ZrNI [P-3m1] was studied in r²SCAN, where its ρ$_{calc}$ equals 5.87 g/cm³, its energy above the lowest-energy combination of other phases equals 38 meV per atom and its cohesion energy equals 5.52 eV atom⁻¹. As measured, ZrNI (FeOCl type, Pmmn) has a density of 5.31 g/cm³ (X-ray density, X-ray powder diffraction).
orthorhombic NaMnVO$_4$ [Fdd2, no. 43] was studied in r²SCAN+U, where its ρ$_{calc}$ equals 3.62 g/cm³.
Within r²SCAN+rVV10, orthorhombic actinium sulfide [Pnma, no. 62] is found to have a ρ$_{calc}$ of 6.60 g/cm³, an energy above the lowest-energy combination of other phases of 9 meV per atom and a cohesion energy of 5.93 eV atom⁻¹. Experimentally, Ac2S3 (cubic, I-43d) has a density of 6.75 g/cm³ (298 K).
Within GGA-PBE, cubic Li$_3$Hg [Fm$\bar{3}$m, no. 225] is found to have a ρ$_{calc}$ of 5.25 g/cm³, an energy above the lowest-energy combination of other phases of -23 meV per atom, a cohesion energy of 1.54 eV atom⁻¹ and a density of states at the Fermi level of 0.42 per eV per atom.
monoclinic Ni$_7$Sn$_8$ [P2/m, no. 10] was studied in r²SCAN, where its ρ$_{calc}$ equals 8.84 g/cm³, its energy above the lowest-energy combination of other phases equals 15 meV per atom, its cohesion energy equals 4.09 eV atom⁻¹ and its density of states at the Fermi level equals 0.36 per eV per atom.
K2Ca3Bi3 [P63/mcm] was studied in GGA-PBE, where its ρ$_{calc}$ equals 4.66 g/cm³, its energy above the lowest-energy combination of other phases equals 115 meV per atom, its cohesion energy equals 2.50 eV atom⁻¹ and its density of states at the Fermi level equals 0.96 per eV per atom.
Within r²SCAN, orthorhombic zinc hydroxide [Cmc2$_1$, no. 36] is found to have a ρ$_{calc}$ of 3.92 g/cm³, an energy above the lowest-energy combination of other phases of 38 meV per atom and a cohesion energy of 3.61 eV atom⁻¹. In experiments on Zn(OH)2 (orthorhombic, P212121), the density is 3.053 g/cm³ (298 K).
Within r²SCAN, hexagonal ReMnAl$_4$ [P6$_4$22, no. 181] is found to have a ρ$_{calc}$ of 6.78 g/cm³, an energy above the lowest-energy combination of other phases of 77 meV per atom, a cohesion energy of 4.47 eV atom⁻¹ and a density of states at the Fermi level of 0.37 per eV per atom.